BeHg₄S₄Te [No. 160] | PBEsol+U | volume 25 Å³ per atom